First-principles data

| Formula | Case | Method | Remark | Result |
|---|---|---|---|---|
| amorphous HfO$_2$ with 6.7×10¹⁴ OH/cm² | reaction O-H* + MoO2Cl2 → O-MoO2Cl* + HCl at a full inhibitor layer of (dimethylamino)trimethylsilane (bound by SiMe3(NMe2) + H* → SiC3H9* + C2H7N; 2.5 per nm²), less one molecule per cell,, supercell area 1.19 nm², p$_{gas}$ = 10 Pa | transition-state theory on optB88-vdW//r2SCAN+rVV10 | not checked against measurements; one patch of a glass that a learned potential made; with estimated vibrations | log₁₀ of the net reaction rate per surface site (s⁻¹) at 250 °C, side reactions ignored 4.2; log₁₀ of the net reaction rate per surface site (s⁻¹) at 400 °C, side reactions ignored 3.9; log₁₀ of the net reaction rate per surface site (s⁻¹) at 550 °C, side reactions ignored 3.2 |
| amorphous SiO$_2$ with 4.1×10¹⁴ OH/cm² | reaction O-H* + Ru(dmbd)(CO)3 → O-Ru(CO)3(dmbd·H)* (Ru(dmbd)(CO)3 = tricarbonyl(2,3-dimethylbutadiene)ruthenium) at a full inhibitor layer of (dimethylamino)trimethylsilane (bound by SiMe3(NMe2) + H* → SiC3H9* + C2H7N; 2.8 per nm²), supercell area 1.45 nm², p$_{gas}$ = 10 Pa | transition-state theory on HSE06-D3(BJ)//r2SCAN+rVV10 | not checked against measurements; a higher saddle may lie on the way; one patch of a glass that a learned potential made; the slab has a lower form; with estimated vibrations | log₁₀ of the net reaction rate per surface site (s⁻¹) at 150 °C, side reactions ignored -42.2; log₁₀ of the net reaction rate per surface site (s⁻¹) at 250 °C, side reactions ignored -34.8; log₁₀ of the net reaction rate per surface site (s⁻¹) at 350 °C, side reactions ignored -30.2 |